Simulation summary

1. SrCuSn intermetallic in P6$_{3}$/mmc, #194: PET-MAD-S 1.6 (machine-learned potential) G$_{H}$ 17.51 GPa, Young's modulus (Voigt–Reuss–Hill average) 46.32 GPa, stiffness matrix element C11 76.01 GPa, stiffness matrix element C12 50.97 GPa, stiffness matrix element C13 28.82 GPa, stiffness matrix element C33 47.31 GPa
2. ordered Cd$_{0.2}$Zn$_{0.8}$S$_{0.2}$Te$_{0.8}$ in Imm2, #44: AM05 directionally averaged hole effective mass (harmonic mean) 0.191 mₑ
3. Hf$_{2}$ZrInC (hafnium zirconium indium carbide) in P4/mmm, #123: HSE06 hybrid DFT average volume per atom 18.5 A^3/atom
4. LuSeO3F in P21/m, on the lattice of InSeO3F: mBEEF calculated direct band gap 4.467 eV
5. AlBiS$_{2}$ (aluminum bismuth sulfide) in P2/c, #13: HSE06 hybrid DFT DOS near E$_{F}$ (about ±0.2 eV) 0.093 states/eV per atom
6. AuIn$_{2}$Pd$_{2}$Sb (gold indium palladium antimonide) in R$\bar{3}$m, #166: DFT (PBEsol) E$_{form}$ -0.35 eV/atom
7. CaAl2Si2-type As$_{2}$BaCd$_{2}$, at 2 gigapascals: DFT-LDA average volume per atom 25.1 A^3/atom
8. CaSc$_{2}$ZrO$_{6}$ (calcium scandium zirconium oxide) in R$\bar{3}$, #148: r2SCAN meta-GGA (remark: doubtful) directionally averaged hole effective mass (harmonic mean) 1.232 mₑ
9. CrIrTe (chromium iridium telluride) in Cmcm, #63: HSE12 DOS near E$_{F}$ (about ±0.2 eV) 0.180 states/eV per atom
10. VAu$_{4}$ intermetallic in I4/m, #87: DFT (PBEsol) (remark: not the ground state) lowest optical phonon frequency at Γ (imaginary shown as negative) 72.48 cm⁻¹
11. φ-AgIn2 in I4/mcm, -4.5% biaxial strain in the (110) plane: DFT-LDA (remark: doubtful) E$_{strained}$ − E$_{unstrained}$ 25.86 meV/atom
12. Au$_{4}$GaIn$_{2}$Sr$_{2}$Zn in C222, #21: r2SCAN meta-GGA lowest optical phonon frequency at Γ (imaginary shown as negative) 31.45 cm⁻¹
13. Ag$_{2}$BGaO$_{4}$ in I$\bar{4}$, #82, +0.75% (001) biaxial strain: DFT (PBEsol) average volume per atom 11.2 A^3/atom
14. orthorhombic Cu2GeSe3 in Imm2, +1% biaxial strain in the (001) plane, other dimensions held: r2SCAN meta-GGA lowest optical phonon frequency at Γ (imaginary shown as negative) 54.61 cm⁻¹
15. Pb$_{7}$S$_{5}$SeTe in R3m, #160: DFT (PBEsol) average volume per atom 27.1 A^3/atom
16. ordered Ga$_{0.5}$Al$_{0.5}$As$_{0.5}$P$_{0.25}$Sb$_{0.25}$ in P2, #3: TPSSh calculated band gap 1.04 eV